1. NbRuPtTi (space group P4mm): DFT-LDA mean Fermi velocity 3.623 10⁵ m/s
2. Ag3Sb (space group P-3m1): DFT-LDA (remark: doubtful) mean Fermi velocity 11.46 10⁵ m/s
3. CsCl-type PdMg, (001) in-plane biaxial strain of +2%: MS2 (remark: doubtful) mean Fermi velocity 7.379 10⁵ m/s, energy relative to the unstrained cell -6.490 meV/atom
4. B2 MgSc (space group Pm-3m): DFT (r2SCAN) (remark: doubtful) mean Fermi velocity 3.611 10⁵ m/s